{"compound": "NaAuTe", "space_group": "P63/mmc", "system": "(11-20) surface, 9.4 Å film", "method": "DFT-LDA", "EA [eV]": 3.5}
{"compound": "(0 0 1)-oriented tetragonal zirconium germanate surface", "space_group": "I41/a", "system": "d_slab = 10.7 Å", "method": "DFT-LDA", "EA [eV]": 4.3}
{"compound": "MgS5Zn4", "system": "slab cut parallel to the (11-20) plane, ≈8-Å-thick layer with the outermost S substituted by Te, indices in the ordered crystal's lattice basis", "method": "DFT (PBE)", "EA [eV]": 3.3}
{"compound": "(0 1 0)-oriented orthorhombic Cd3SeTe2 surface", "space_group": "Imm2", "system": "d_slab = 13.5 Å", "method": "r2SCAN meta-GGA", "EA [eV]": 4.1}
{"compound": "A-type Y2O3", "space_group": "P-3m1", "system": "(11-20) surface, 7.3 Å film", "method": "revTPSS", "EA [eV]": 1.3, "lab value": "Y2O3 (Ia-3): electron affinity = 1.84 eV"}
{"compound": "rhombohedral BiSbSeTe2", "space_group": "R3m", "system": "freestanding sheet, 2-layer stack", "method": "HSE06@PBE", "remark": "doubtful", "EA [eV]": 4.4}
{"compound": "Sb2Ge3O9", "space_group": "P63/m", "system": "sheet, 2 layers", "method": "PBEsol+D3(BJ)", "EA [eV]": 2.2}
{"compound": "α-SnO", "space_group": "P4/nmm", "system": "sheet, 4 layers", "method": "DFT-LDA", "EA [eV]": 4.2, "lab value": "SnO (P4/nmm): electron affinity = 3.8 eV (printed film about 4 nm thick, UPS)"}
{"compound": "(0001)-oriented tellurium-I surface", "system": "d_slab = 6.0 Å", "method": "r2SCAN meta-GGA", "EA [eV]": 5.3, "lab value": "Te (hexagonal, P3121): electron affinity = 4.44 eV"}
{"compound": "(0 1 0)-oriented monoclinic Al2As5GaIn2 surface", "space_group": "Cm", "system": "d_slab = 8.4 Å", "method": "DFT (PBE)", "EA [eV]": 3.9}
{"compound": "(11-20)-oriented trigonal AlGaN2 surface", "space_group": "P3m1", "system": "d_slab = 9.5 Å", "method": "DFT (PBE)", "EA [eV]": 3.6}
{"compound": "monoclinic Cl2P2TiZr", "space_group": "Pm", "system": "freestanding sheet, layer count 1", "method": "r2SCAN+D3(BJ)", "remark": "doubtful", "EA [eV]": 4.8}